Computed values

| formula | system | method | remark | result |
|---|---|---|---|---|
| HfO2(-111) (monoclinic, clean surface) | C atom (bonded to O and Mo, and to O of the surface) of intact adsorbed Mo(CO)6, coverage 0.76 per nm² | r2SCAN on r2SCAN+rVV10 geometries | less sure, as electrons probably drifted into a level that the hole pulls down | Bader charge of C (with the core hole, counting its charge) 0.39 e; adsorbate's gain of Bader electrons with the core hole (which overstates the charge transfer) 0.69 |
| α-cristobalite SiO2(101) with 4.9 single silanols per nm² | C atom (in C8H11O2Si; bonded to 2 C and Si) of the adsorbed product of the step O-H* + SiPh(OMe)3 → O-SiPh(OMe)2* + MeOH, coverage 0.61 per nm² | r2SCAN on r2SCAN+rVV10 geometries | the product may have lower forms | Bader charge of C (ground state) -0.71 e; Bader charge of C (with the core hole, counting its charge) -1.50 e; adsorbate's gain of Bader electrons with the core hole (which overstates the charge transfer) 0.07 |
| bare Ir(111) surface | C atom (bonded to 3 F and C; C-F 1.34 to 1.35 Å, C-C 1.52 Å) of intact adsorbed hexafluoroacetylacetone (enol), coverage 0.98 per nm² | r2SCAN on r2SCAN+rVV10 geometries | - | Bader charge of C (ground state) 1.86 e; Bader charge of C (with the core hole, counting its charge) 0.84 e; adsorbate's gain of Bader electrons with the core hole (which overstates the charge transfer) 0.62 |
| gaseous 4-methylamino-3-penten-2-one (Hacnac) | C atom (bonded to 3 H and C; C-C 1.49 Å), isolated molecule | r2SCAN on r2SCAN+rVV10 geometries | - | Bader charge of C (ground state) 0.00 e; Bader charge of C (with the core hole, counting its charge) -1.12 e |
| gaseous triethylamine (NEt3) | C atom (bonded to 2 H, N and C; one of 3 alike), isolated molecule | r2SCAN on r2SCAN+rVV10 geometries | - | Bader charge of C (ground state) 0.38 e; Bader charge of C (with the core hole, counting its charge) -0.75 e |
| clean NiAl(110) surface | C atom (bonded to 3 H and N; one of 3 alike) of intact adsorbed AlH3(NMe3), coverage 1.08 per nm² | r2SCAN on r2SCAN+rVV10 geometries | - | Bader charge of C (ground state) 0.26 e; range of the initial-state C 1s shifts over the like atoms (highest less lowest) 0.25 eV |
| clean RuAl(110) surface | C atom (in C12H13Ru; bonded to H and 2 C, and to Ru of the surface; one of 2 alike) of reacted (benzene)(1,3-cyclohexadiene)ruthenium (split into C12H13Ru (on Al and Ru) and H (on Ru)), coverage 1.00 per nm² | r2SCAN on r2SCAN+rVV10 geometries | other products may be lower | Bader charge of C (ground state) -0.10 e; Bader charge of C (with the core hole, counting its charge) -1.21 e; adsorbate's gain of Bader electrons with the core hole (which overstates the charge transfer) 0.88; range of the initial-state C 1s shifts over the like atoms (highest less lowest) 0.11 eV |
| Si(100)-(2×1), with one NH2 and one H on each dimer, and every NH2 on the same side of the row | C atom (in C9H24HfN3; bonded to 3 H and N; one of 3 alike) of the adsorbed product of the step N-H* + Hf(NEtMe)4 → N-Hf(NEtMe)3* + HNEtMe, coverage 0.85 per nm² | r2SCAN on r2SCAN+rVV10 geometries | the product may have lower forms | Bader charge of C (ground state) 0.46 e; Bader charge of C (with the core hole, counting its charge) -0.76 e; adsorbate's gain of Bader electrons with the core hole (which overstates the charge transfer) 0.12; range of the initial-state C 1s shifts over the like atoms (highest less lowest) 0.27 eV |
| hydroxylated α-Al2O3(0001), with 15.3 bridging OH per nm² | C atom (in C9H24HfN3; bonded to 2 H, N and C; one of 3 alike) of the adsorbed product of the step O-H* + Hf(NEtMe)4 → O-Hf(NEtMe)3* + HNEtMe, coverage 0.73 per nm² | r2SCAN on r2SCAN+rVV10 geometries | the product may have lower forms | Bader charge of C (ground state) 0.41 e; Bader charge of C (with the core hole, counting its charge) -0.72 e; adsorbate's gain of Bader electrons with the core hole (which overstates the charge transfer) 0.11; range of the initial-state C 1s shifts over the like atoms (highest less lowest) 0.18 eV |
| gaseous (diethylamino)silane (SiH3(NEt2)) | C atom (bonded to 2 H, N and C; one of 2 alike), isolated molecule | r2SCAN on r2SCAN+rVV10 geometries | - | Bader charge of C (ground state) 0.42 e; Bader charge of C (with the core hole, counting its charge) -0.73 e |
| Ge(100)-p(2×2) (clean, buckled dimers) | C atom (bonded to 2 C and O) of intact adsorbed acetylacetone (enol), coverage 0.78 per nm² | r2SCAN on r2SCAN+rVV10 geometries | less sure, as electrons probably drifted into a level that the hole pulls down | Bader charge of C (with the core hole, counting its charge) -0.62 e; adsorbate's gain of Bader electrons with the core hole (which overstates the charge transfer) 0.38 |
| clean TiN(100) surface | C atom (in C8H10O2Ru; bonded to 3 H and C; 3.3 Å above the adsorbate-free surface's top heavy atom) of the adsorbed product of the step Ru(dmbd)(CO)3 → Ru(dmbd)(CO)2* + CO* (dmbd = 2,3-dimethylbutadiene), coverage 0.86 per nm² | r2SCAN on r2SCAN+rVV10 geometries | the product may have lower forms | Bader charge of C (ground state) 0.03 e; Bader charge of C (with the core hole, counting its charge) -1.13 e; adsorbate's gain of Bader electrons with the core hole (which overstates the charge transfer) 0.59 |
| Mo(110)-(2×1) with 0.5 ML of O in threefold hollow sites | C atom (bonded to 3 H and C) of intact adsorbed EtOH, coverage 0.89 per nm² | r2SCAN on r2SCAN+rVV10 geometries | the hole is probably overscreened in this small cell | Bader charge of C (with the core hole, counting its charge) -1.12 e; adsorbate's gain of Bader electrons with the core hole (which overstates the charge transfer) 0.29 |
| excess carbon atom in a-Ta4N5 | in one cell, at the highest saddle of the easiest endless path, with nearby atoms N 1.50, Ta 2.02, Ta 2.06, Ta 2.37 Å away | DFT (r2SCAN) | a learned potential made the glass | Bader charge of C -0.85 e; rough partial volume of C 5.6 Å³; largest displacement of a host atom (one of N) 0.85 Å |
| bare (001) surface of C54-TiSi2 | C atom (bonded to H, O and 2 C) of intact adsorbed iPrOH, coverage 0.64 per nm² | r2SCAN on r2SCAN+rVV10 geometries | the thin slab distorts; the surface is metastable, as it has a lower form | Bader charge of C (ground state) 0.45 e; Bader charge of C (with the core hole, counting its charge) -0.61 e; adsorbate's gain of Bader electrons with the core hole (which overstates the charge transfer) 0.44 |
| a-InGaZnO4 functionalized with OH at 6.9 groups/nm² | C atom (bonded to 3 H and N; one of 6 alike) of intact adsorbed HfCp(NMe2)3, coverage 0.86 per nm² | r2SCAN on r2SCAN+rVV10 geometries | one small patch, and a learned potential made the glass; the surface is metastable, as it has a lower form | Bader charge of C (ground state) 0.36 e; Bader charge of C (with the core hole, counting its charge) -0.79 e; adsorbate's gain of Bader electrons with the core hole (which overstates the charge transfer) 0.14; range of the initial-state C 1s shifts over the like atoms (highest less lowest) 0.33 eV |